formula & symmetry & theory & remark & result \\
\hline
HfZr3V4N4 & I4mm & MACE-MPA-0 (machine-learned potential) & - & second-order elastic constant C44 112.1 GPa; ν (Hill average) 0.273; longitudinal acoustic velocity (polycrystalline average) 7.239 km/s; speed of sound (shear waves, polycrystal) 4.044 km/s; θD from elastic constants 573.2 K \\
Ta4Mo & R-3m & MACE-MPA-0 (machine-learned potential) & - & second-order elastic constant C44 64.11 GPa; ν (Hill average) 0.386; longitudinal acoustic velocity (polycrystalline average) 4.390 km/s; speed of sound (shear waves, polycrystal) 1.889 km/s; θD from elastic constants 244.1 K \\
TaVPd2Al2 & P-4m2 & MACE-MPA-0 (machine-learned potential) & - & second-order elastic constant C44 22.54 GPa; ν (Hill average) 0.393; longitudinal acoustic velocity (polycrystalline average) 4.391 km/s; speed of sound (shear waves, polycrystal) 1.841 km/s; θD from elastic constants 238.0 K \\
NbRhPtCu & I-4m2 & SevenNet-0 (machine-learned potential) & - & second-order elastic constant C44 48.68 GPa; ν (Hill average) 0.413; longitudinal acoustic velocity (polycrystalline average) 4.444 km/s; speed of sound (shear waves, polycrystal) 1.711 km/s; θD from elastic constants 234.7 K \\
Cd3Mg3S4Se2 & P3m1 & MACE-MPA-0 (machine-learned potential) & - & second-order elastic constant C44 13.87 GPa; ν (Hill average) 0.354; longitudinal acoustic velocity (polycrystalline average) 4.304 km/s; speed of sound (shear waves, polycrystal) 2.045 km/s; θD from elastic constants 231.0 K \\
YAu2AgGa2 & P-3m1 & MACE-MPA-0 (machine-learned potential) & - & second-order elastic constant C44 20.83 GPa; ν (Hill average) 0.358; longitudinal acoustic velocity (polycrystalline average) 3.393 km/s; speed of sound (shear waves, polycrystal) 1.594 km/s; θD from elastic constants 198.8 K \\
La6MoSe12 & R-3 & PET-OMAD-S (machine-learned potential) & - & second-order elastic constant C44 12.51 GPa; ν (Hill average) 0.325; longitudinal acoustic velocity (polycrystalline average) 2.898 km/s; speed of sound (shear waves, polycrystal) 1.477 km/s; θD from elastic constants 161.9 K \\
ScZr2Al & I-4m2 & PET-OMAD-S (machine-learned potential) & - & second-order elastic constant C44 48.05 GPa; ν (Hill average) 0.272; longitudinal acoustic velocity (polycrystalline average) 5.236 km/s; speed of sound (shear waves, polycrystal) 2.929 km/s; θD from elastic constants 354.7 K \\
Cd2PtAg & P4/mmm & PET-MAD-S 1.6 (machine-learned potential) & - & second-order elastic constant C44 40.58 GPa; ν (Hill average) 0.355; longitudinal acoustic velocity (polycrystalline average) 3.291 km/s; speed of sound (shear waves, polycrystal) 1.562 km/s; θD from elastic constants 199.7 K \\
Mg2PbO4 & Fd-3m & HSE & - & second-order elastic constant C44 94.37 GPa; ν (Hill average) 0.318; longitudinal acoustic velocity (polycrystalline average) 5.905 km/s; speed of sound (shear waves, polycrystal) 3.052 km/s; θD from elastic constants 446.3 K \\
LaScRu & P4/nmm & PET-MAD-S 1.6 (machine-learned potential) & doubtful: it relaxed to a cell whose proportions differ from the given one's by over 8% & second-order elastic constant C44 12.83 GPa; ν (Hill average) 0.400 \\
AuAgCl6 & P312 & GGA-PBEsol & - & second-order elastic constant C44 9.60 GPa; ν (Hill average) 0.354; longitudinal acoustic velocity (polycrystalline average) 3.176 km/s; speed of sound (shear waves, polycrystal) 1.510 km/s; θD from elastic constants 178.5 K \\
hafnium diantimonide & I4/mcm & MACE-MPA-0 (machine-learned potential) & - & second-order elastic constant C44 52.57 GPa; ν (Hill average) 0.311; longitudinal acoustic velocity (polycrystalline average) 4.049 km/s; speed of sound (shear waves, polycrystal) 2.120 km/s; θD from elastic constants 245.2 K \\
IrPtCu2Al4 & P3m1 & PET-OMat-S (machine-learned potential) & - & second-order elastic constant C44 50.40 GPa; ν (Hill average) 0.350; longitudinal acoustic velocity (polycrystalline average) 4.918 km/s; speed of sound (shear waves, polycrystal) 2.365 km/s; θD from elastic constants 321.9 K \\
SrCa2AuN & P4/mmm & PET-OMAD-S (machine-learned potential) & - & second-order elastic constant C44 20.95 GPa; ν (Hill average) 0.267; longitudinal acoustic velocity (polycrystalline average) 4.072 km/s; speed of sound (shear waves, polycrystal) 2.298 km/s; θD from elastic constants 266.6 K \\
LaIr2SiAs & I4mm & PET-OMAD-S (machine-learned potential) & - & second-order elastic constant C44 78.43 GPa; ν (Hill average) 0.263; longitudinal acoustic velocity (polycrystalline average) 4.703 km/s; speed of sound (shear waves, polycrystal) 2.666 km/s; θD from elastic constants 339.0 K \\
MgTi2C & R3m & PET-OMat-S (machine-learned potential) & - & second-order elastic constant C44 27.68 GPa; ν (Hill average) 0.262 \\
Sc3Pd2Zn3Si & P-62m & PET-OMAD-S (machine-learned potential) & - & second-order elastic constant C44 58.05 GPa; ν (Hill average) 0.343; longitudinal acoustic velocity (polycrystalline average) 4.822 km/s; speed of sound (shear waves, polycrystal) 2.356 km/s; θD from elastic constants 308.9 K \\
LuY3Ag2 & P4/mmm & MACE-MPA-0 (machine-learned potential) & - & second-order elastic constant C44 35.61 GPa; ν (Hill average) 0.265; longitudinal acoustic velocity (polycrystalline average) 3.397 km/s; speed of sound (shear waves, polycrystal) 1.921 km/s; θD from elastic constants 212.7 K \\
Sr2ScAgO4 & P4/mmm & MACE-MPA-0+D3(BJ) (machine-learned potential) & - & second-order elastic constant C44 5.57 GPa; ν (Hill average) 0.356 \\
CrAl2ScN & P4/mmm & PET-OMat-S (machine-learned potential) & - & second-order elastic constant C44 61.14 GPa; highest Γ-point phonon frequency of the simulation cell 502.0 cm⁻¹; ν (Hill average) 0.351; longitudinal acoustic velocity (polycrystalline average) 6.215 km/s; speed of sound (shear waves, polycrystal) 2.974 km/s; θD from elastic constants 412.4 K \\
Ta2W2Re & I4mm & PET-OMAD-S (machine-learned potential) & - & second-order elastic constant C44 103.8 GPa; ν (Hill average) 0.328; longitudinal acoustic velocity (polycrystalline average) 4.554 km/s; speed of sound (shear waves, polycrystal) 2.303 km/s; θD from elastic constants 304.1 K \\
KLiCdO2 & P3m1 & MACE-MPA-0 (machine-learned potential) & - & second-order elastic constant C44 25.10 GPa; ν (Hill average) 0.280; longitudinal acoustic velocity (polycrystalline average) 4.567 km/s; speed of sound (shear waves, polycrystal) 2.527 km/s; θD from elastic constants 338.1 K \\
CoIr3Sb4Se4 & R3 & SevenNet-0 (machine-learned potential) & - & second-order elastic constant C44 37.08 GPa; ν (Hill average) 0.359; longitudinal acoustic velocity (polycrystalline average) 4.024 km/s; speed of sound (shear waves, polycrystal) 1.885 km/s; θD from elastic constants 232.6 K \\
CsLiCdTe2 & I-4m2 & PET-OMat-S (machine-learned potential) & - & second-order elastic constant C44 7.73 GPa; ν (Hill average) 0.265; longitudinal acoustic velocity (polycrystalline average) 2.458 km/s; speed of sound (shear waves, polycrystal) 1.391 km/s; θD from elastic constants 140.3 K \\
MgYAgCu & F-43m & GGA-PBEsol & - & second-order elastic constant C44 21.68 GPa; direction-averaged Drude plasma frequency 5.466 eV; ⟨ρλ⟩ (orientational average) 9.697 10⁻¹⁶ Ω m²; ν (Hill average) 0.376; longitudinal acoustic velocity (polycrystalline average) 4.091 km/s; speed of sound (shear waves, polycrystal) 1.824 km/s \\
MgY2Rh & P4/mmm & MACE-MPA-0 (machine-learned potential) & - & second-order elastic constant C44 29.40 GPa; ν (Hill average) 0.308; longitudinal acoustic velocity (polycrystalline average) 4.099 km/s; speed of sound (shear waves, polycrystal) 2.160 km/s; θD from elastic constants 249.2 K \\
ZrPt2Cu & I4/mmm & PET-OMAD-S (machine-learned potential) & - & second-order elastic constant C44 91.94 GPa; ν (Hill average) 0.331; longitudinal acoustic velocity (polycrystalline average) 4.474 km/s; speed of sound (shear waves, polycrystal) 2.250 km/s; θD from elastic constants 302.1 K \\
rubidium dibromoiodide & R-3m & GGA-PBEsol & - & second-order elastic constant C44 0.03 GPa \\
Mo2IrAl9 & P312 & PET-MAD-S 1.6 (machine-learned potential) & - & second-order elastic constant C44 96.03 GPa; ν (Hill average) 0.237; longitudinal acoustic velocity (polycrystalline average) 6.386 km/s; speed of sound (shear waves, polycrystal) 3.751 km/s; θD from elastic constants 502.7 K \\
dihafnium sulfide & P63/mmc & PET-OMAD-S (machine-learned potential) & - & second-order elastic constant C44 89.36 GPa; ν (Hill average) 0.268; longitudinal acoustic velocity (polycrystalline average) 4.335 km/s; speed of sound (shear waves, polycrystal) 2.439 km/s; θD from elastic constants 303.5 K \\
YCuGa5 & P4/mmm & MACE-MPA-0 (machine-learned potential) & - & second-order elastic constant C44 36.49 GPa; ν (Hill average) 0.274; longitudinal acoustic velocity (polycrystalline average) 4.301 km/s; speed of sound (shear waves, polycrystal) 2.401 km/s; θD from elastic constants 301.6 K \\